We ran HSE06 on CaAg2O2 in P4_12_12, #92 and found that its magnetic moment is 0.00 μB/atom. When B3O4F in P2_1/c, #14 is calculated with r²SCAN, the magnetic moment is 0.00 μB/atom. We ran r2SCAN+rVV10 on Ra4PbTe5 in I4/mmm, #139 and found that its magnetic moment is 0.00 μB/atom. When CaCuSn in Imm2, #44 is calculated with r²SCAN, the magnetic moment is 0.00 μB/atom.